We ran SOGGA on nickel molybdenum aluminum boride (Ni3MoAl2B4) (Cm, #8) and found that its mean atomic volume is 10 Å³/atom.

When In2SeS (Imm2) is calculated with PET-OMAD-S+D3(BJ) (machine-learned potential), the min. optical phonon freq. at Γ (imag. as negative) is 21.22 cm⁻¹.

When a neutral ruthenium vacancy (V_Ru) in Sc4RuCu2Zn intermetallic (R-3m, #166) (cell size N_atoms = 32) is calculated with r2SCAN, the average outward displacement of the defect's nearest neighbors is 0.012 Å and the max. displacement of host atoms is 0.071 Å.

When gallium substituting for boron (Ga_B) (site 1 of 3) in yttrium boride (YB4) (P4/mbm, #127) (1 of 32 replaced) is calculated with LDA (remark: doubtful: it includes the strain energy of another functional's geometry), the substitutional energy is 4.8 eV.

When a (10-10) thin film of TiCu2 intermetallic (~7 Å thick, outermost Cu replaced by Ir) is calculated with HSE06, the average DOS within approximately ±0.2 eV of the Fermi level is 0.604 states/eV per atom.

When the (110) facet of La5Zn4Al intermetallic (P4/mmm, #123) (10.4 Å thick film) is calculated with HSE06, the calculated electronic band gap is 0.0 eV.

When nitrogen substituting for carbon (N_C) in SnSi3CGe3 (Pmm2, #25) (1 of 4 replaced) is calculated with PBEsol, the average DOS within approximately ±0.4 eV of the Fermi level is 0.177 states/eV per atom.

We ran HISS on Rb2K2OBr2 (I4/mmm, #139) and found that its calculated electronic band gap is 2.7 eV.

We ran r2SCAN on the (11-20) facet of strontium lanthanum copper arsenide (SrLaCu2As2) (P-3m1, #164) (8.3 Å thick film) and found that its E_vac − E_F is 3.0 eV.

When a freestanding sheet of platinum niobium selenide (PtNb2Se6) (C2/m, #12) (2 ML) is calculated with r²SCAN+D3(BJ), the average distance from each atom to its closest neighbor is 2.525 Å, the geometric thickness (center to center of the outermost atoms) is 10.09 Å and the average spacing between adjacent layers is 6.213 Å.

We ran optPBE-vdW on Ti2GeSi3 (Pmm2, #25) (remark: doubtful: it includes the strain energy of another functional's geometry) and found that its formation energy per atom is -0.2 eV per atom.

When Sc2Pd2Pt2Zn3 intermetallic (Cm, #8) is calculated with vdW-DF2 (remark: doubtful: it includes the strain energy of another functional's geometry), the formation energy per atom is -0.8 eV per atom.

When neutral interstitial gold (Au_i) in manganese gold oxide (MnAuO3) (P2_1/m, #11) (cell size N_atoms = 30) is calculated with HSE06 (remark: not the ground state), the calculated largest energy gap near the Fermi level is 1.346 eV, the calculated E_LUMO − E_HOMO is 1.346 eV, the total spin magnetic moment of the cell is 25 μ_B and the maximum local spin moment is 4.153 μ_B.

When titanium chromium nitride (Ti4CrN5) (I4/mmm, #139) is calculated with PBEsol+DMFT (remark: not the ground state), the largest local d moment surviving at long times in the paramagnet is 2.283 μ_B and the maximum equal-time d-shell moment is 2.712 μ_B.

When Cd substituting for Hf in rock-salt HfN (Fm-3m) (12.5% Cd) is calculated with MS1, the average DOS within approximately ±0.4 eV of the Fermi level is 0.274 states/eV per atom.

When indium aluminum selenide (InAlSe2) (P-1, #2) is calculated with PET-OMat-S (machine-learned potential), the formation energy per atom is -0.7 eV per atom.